| crystal | symmetry | system | functional | result | experimental value |
|---|---|---|---|---|---|
| LiAlSe₂ (lithium aluminum selenide) | Pna2₁ | - | the study of doping limits (r2SCAN+rVV10, against HSE06's band edges) | depth of the n-type pinning level below the bottom of the conduction band 0.88 eV; p-type Fermi level limit above E_v 0.58 eV; larger of the n-type and p-type doping limits 0.88 eV | - |
| (112)-oriented CaMgAg surface | Pnma | - | r2SCAN+rVV10 | surface formation energy 0.86 J/m² | - |
| Hg₃Cd₈MnTe₁₂ | P1 | - | HSE06 | theoretical band gap 1.26 eV | - |
| Y8CN3 | R-3m | compare: mixture | LDA against the same mixture relaxed again | LDA energy relative to the mixture of competing phases 19 meV atom⁻¹ | - |
| weberite-type Y₃TaO₇ | C222₁ | - | HSE06 | theoretical minimum vertical gap between the valence and conduction bands 5.45 eV; D_calc 6.37 g/cc; signed distance to the hull of all other phases (positive above) -11 meV atom⁻¹ | - |
| Bi₁₀Se₃ | R3̄m | - | r2SCAN+rVV10 | modulus of rigidity (G) 19 GPa; Young's modulus (Y) 50 GPa | - |
| Hg₃BeTe₄ | I4̄2m | - | G0W0 with spin-orbit coupling | theoretical band gap 0.64 eV | - |
| Co28Al | I-43m | dilute W solute | r2SCAN | solution enthalpy ΔH_sol of tungsten 0.26 eV; enthalpy of solution of W at saturation 0.26 eV; ΔV_rel(W) 1.4 Å3 | - |
| Cu₄Si | I4/m | - | r2SCAN | bulk modulus B_0 165 GPa | - |
| YB₆ (yttrium hexaboride) | Pm3̄m | - | r2SCAN+rVV10 | D_calc 3.75 g/cc; signed distance to the hull of all other phases (positive above) 21 meV atom⁻¹; energy of cohesion 6.49 eV/atom; DOS at E_F 0.11 per eV per atom | density 3.67 g/cm³ (CaB6 type) |
| Y₄Ge₃ | I4̄3d | - | revTPSS | D_calc 5.61 g/cc; DOS at E_F 0.09 per eV per atom | - |
| (100)-oriented perovskite CaNbO₃ surface | - | - | PBEsol | vacuum work function 2.92 eV | - |